DFT results

## AuPd14Zr (P4/mmm)
DFT-r2SCAN results
ħω_p: 4.31 eV
RMS Fermi velocity: 3.37 ×10⁵ m/s
ρλ: 10.7 ×10⁻¹⁶ Ω m²
smallest intraband plasma frequency: 3.74 eV
max. plasma freq.: 4.57 eV
resistivity scaling figure of merit ρλ for the best axis: 9.87 ×10⁻¹⁶ Ω m²

## Sc6InP2S3 (C2/m)
DFT-r2SCAN results
ħω_p: 3.15 eV
RMS Fermi velocity: 4.68 ×10⁵ m/s
ρλ: 24.1 ×10⁻¹⁶ Ω m²
smallest intraband plasma frequency: 2.86 eV
max. plasma freq.: 3.32 eV
resistivity scaling figure of merit ρλ for the best axis: 21.7 ×10⁻¹⁶ Ω m²